Simulation summary

As8 Ca3 O32 V1 Zr4 (Fmm2) by B3LYP (remark: the magnetic order is undecided) → maximum atomic magnetic moment μ_max 2.31 Bohr magnetons, saturation magnetization 0.06 T